DFT results

Within r2SCAN + SOC, TlCaSeI in R3m is found to have a magnitude of the valence-band spin splitting of 10 meV, a spin-splitting coefficient α<sub>VB</sub> of 0.22 eV Å and a CB spin splitting of 510 meV.
Within r2SCAN + SOC, TiSnO<sub>4</sub> in I4<sub>1</sub>md is found to have a magnitude of the valence-band spin splitting of 0.00 meV and a CB spin splitting of 0.00 meV.
TlInO<sub>2</sub> in R-3m was studied in r2SCAN + SOC, where its magnitude of the valence-band spin splitting equals 0.00 meV, its spin-splitting coefficient α<sub>VB</sub> equals 0.00 eV Å, its CB spin splitting equals 0.00 meV and its CB spin-splitting coefficient α equals 0.00 eV Å.
Within r2SCAN + SOC, C<sub>16</sub>H<sub>10</sub>O<sub>6</sub> in P2<sub>1</sub>/c is found to have a magnitude of the valence-band spin splitting of 0.00 meV, a spin-splitting coefficient α<sub>VB</sub> of 0.00 eV Å, a CB spin splitting of 0.00 meV and a CB spin-splitting coefficient α of 0.00 eV Å.